{"formula": "TaCr5N6", "sg": "P-6m2", "case": "+3% (0001) biaxial strain", "xc": "GGA-PBEsol", "DOS within ~0.4 eV of EF [states/eV per atom]": 0.741}
{"formula": "BaCaTi2O6", "sg": "I-42m", "case": "+3.6% (100) biaxial strain", "xc": "HSE03", "calculated electronic band gap [eV]": 3.12}
{"formula": "Sc2YN3", "sg": "I4/mmm", "xc": "AM05", "remark": "doubtful: it includes the strain energy of another functional's geometry", "formation energy per atom [eV atom⁻¹]": -1.83}
{"formula": "Mo2S2SeTe", "sg": "P3m1", "xc": "rVV10", "volume per atom [Å3/atom]": 21.0}